Q: What does PBEsol give for N incorporated on the O sublattice (site 4 of 4) in sodium cobalt oxide (Na₄CoO₄) in P-1 (substitution level 1/16) (remark: not the ground state)?
A: The calculated energy of the lowest unoccupied state relative to the highest occupied state is 0.097 eV.

Q: What does HSE06 give for Cr incorporated on the Cu sublattice in stannite-type Cu₂HgSnSe₄ (substitution level 1/8) (remark: doubtful: the moment doesn't fit the electron count, so bands are partly filled on this k-mesh)?
A: The calculated energy of the lowest unoccupied state relative to the highest occupied state is 0.000 eV, the net μ_spin per cell is 4.75 μB and the largest atomic spin magnetic moment is 3.988 μB.

Task: estimate the r²SCAN result for Ga substituting for Zn in a sheet of ZnIn2Se4 (1 in 4).
Answer: calculated energy of the lowest unoccupied state relative to the highest occupied state 0.000 eV

Task: estimate the r2SCAN+rVV10 result for Sn incorporated on the In sublattice (site 1 of 8) in In₄P₃Sb in P1 (substitution level 1/16).
Answer: calculated energy of the lowest unoccupied state relative to the highest occupied state 0.000 eV